Computed values

[DFT (r2SCAN)] amorphous InGaZnO4 with a low mass density of 5.24 g cm⁻³, O atom (of a hydroxyl; neighbours Ga at 1.94 Å (which has 4 O), Zn at 2.11 Å (4 O), In at 2.24 Å (6 O); H at 0.974 Å; 0.97 Å from the defect) at interstitial H (charge +1; as a hydroxyl; nearest metals Ga at 2.3 Å, Zn at 2.6 Å, In at 2.6 Å, Zn at 3.1 Å and Zn at 3.4 Å) (remark: not checked against measurements; a learned potential made the glass; without the cell's charged background, about 0.2 eV higher per unit of positive charge; with the core hole its sign may differ): initial-state O 1s core-level binding energy shift relative to the O average in the defect-free film = 1.40 eV, initial-state contribution to the O 1s binding energy shift, referenced to the same atom with no defect present = 2.13 eV